Simulation summary

Compound, Symmetry, System, Functional, Remark, Result, expt.
Ba4TeI4, "C2/m, no. 12", -, PBEsol, -, a-axis length 15.74 angstrom; b-axis lattice constant 4.864 angstrom; c-axis lattice parameter 11.92 angstrom; mass per unit volume 4.969 g/cm³; mean nearest-neighbour distance 3.385 angstrom; β (conventional cell) 119.8 deg, -
Sc6NiZn5, Cmmm, -, HSE06, -, density of states within about 0.4 eV of the Fermi energy 0.503 states/eV per atom, -
NaLi2CrO4, "I-42m, no. 121", "(100) face, t_film = 12.5 Å", PBEsol, -, density of states within about 0.2 eV of the Fermi energy 0.469 states/eV per atom; spin polarization near the Fermi level 99.99 %; maximum site-projected spin moment 0.927 μB, -
Au6Ag2In, "C2/m, no. 12", -, r2SCAN, -, a-axis length 9.169 angstrom; b-axis lattice constant 4.228 angstrom; c-axis lattice parameter 8.699 angstrom; mass per unit volume 15.63 g/cm³; mean nearest-neighbour distance 2.877 angstrom; β (conventional cell) 107.6 deg, -
Ir3PtCu4, "C2/m, no. 12", -, PET-OMAD-S (machine-learned potential), -, GH 91.05 GPa; polycrystalline Young's modulus (Hill) 242.1 GPa; Poisson's ratio νH in the Hill approximation 0.329, -
Pt2NiAgAl6, "P3m1, no. 156", -, PET-OMat-S (machine-learned potential), -, second-order elastic constant C44 65.26 GPa; Poisson's ratio νH in the Hill approximation 0.281; vL (polycrystal) 5.360 km s⁻¹; transverse wave speed cT in a polycrystalline solid 2.956 km s⁻¹; Debye temperature from elastic constants 388.9 K, -
pašavaite (Pd3Pb2Te2), -, "neutral V_Pd (9-fold site), vs. pure elements, 28 atoms/cell", r2SCAN+rVV10, doubtful: it includes the strain energy of another functional's geometry, formation energy 0.98 eV, -
ReGaSi, "P4/nmm, no. 129", "(110) face, t_film = 9.0 Å", HSE06, doubtful: it includes the strain energy of another functional's geometry, specific surface energy 2.36 J m-2, -
CdHg4S4Te, "I-4m2, no. 119", -, r2SCAN, -, volume per atom 27.6 A^3/atom, -
wurtzite-stannite Ag2ZnGeS4, -, -, PET-OMAD-S (machine-learned potential), -, heat of formation -0.39 eV per atom, "Ag2ZnGeS4 (phase not stated): formation enthalpy = -448.9 kJ/mol (298.15 K, from equilibrium with GeS, Ge and ZnS, extrapolated from about 500 K, EMF of galvanic cells)"
VPt3S3Se5, "Cm, no. 8", "N_S (site 1 of 3), dopant: N, 11.1%", HSE06+D3(BJ), -, total magnetization of the cell 2.506 μB; maximum site-projected spin moment 1.276 μB, -
La3P2, "R-3m, no. 166", -, HSE06, -, density of states within about 0.4 eV of the Fermi energy 0.689 states/eV per atom, -
Ta2Rh3, "Fdd2, no. 43", "(010) face, t_film = 6.6 Å", r2SCAN+SOC, -, specific surface energy 2.87 J m-2, -
BaLa2Zn3, "P4/mmm, no. 123", "(101) face, t_film = 14.3 Å", r2SCAN, -, work function 2.73 eV, -
Ba4Cu3O6Se, Im-3m, "neutral O vacancy, 28-atom cell", HSE06, -, density of states within about 0.4 eV of the Fermi energy 0.176 states/eV per atom, -
HfSnS2, "R-3m, no. 166", "neutral V_S, vs. pure elements, 36 atoms/cell", PET-OMAD-S (machine-learned potential), -, formation energy 3.81 eV, -
Ta3Ti2Ru7, "P-3m1, no. 164", -, PET-OMat-S (machine-learned potential), -, volume per atom 15.9 A^3/atom, -
BeHg3Te4, "I-42m, no. 121", "(100) face, t_film = 9.4 Å", PBEsol, -, specific surface energy 0.45 J m-2, -
RbAuSeS2, "C2/c, no. 15", -, MS0, doubtful, directionally averaged hole effective mass (harmonic mean) 1.382 m₀, -
ZrCoSi, "Pnma, no. 62", "(001) face, t_film = 10.6 Å", HSE06, -, density of states within about 0.2 eV of the Fermi energy 0.550 states/eV per atom, -
tetragonal AgInSe2, -, "As_Se, site fraction 1/20", HISS, -, maximum site-projected spin moment 0.389 μB, -
Ba3Cu4Sb4, "C2/m, no. 12", -, PET-MAD-S 1.6 (machine-learned potential), -, GH 29.05 GPa; polycrystalline Young's modulus (Hill) 73.11 GPa; Poisson's ratio νH in the Hill approximation 0.258; vL (polycrystal) 3.703 km s⁻¹; transverse wave speed cT in a polycrystalline solid 2.113 km s⁻¹; Debye temperature from elastic constants 233.7 K, -
Y3Sc3P2As3Sb, Cm, -, r2SCAN, -, bulk modulus B 83 GPa, -
MnCu2Al Heusler alloy, -, "neutral Al_Cu, vs. pure elements, 32 atoms/cell", PBEsol, -, formation energy 0.27 eV, -